When interstitial titanium (Ti_i) in 2H-tungsten disulphide is calculated with HSE06, the nearest-neighbor Ti-S distance (charge state +2) is 2.49 Å, the nearest-neighbor Ti-S distance (charge state +1) is 2.48 Å and the nearest-neighbor Ti-S distance (charge state 0) is 2.47 Å.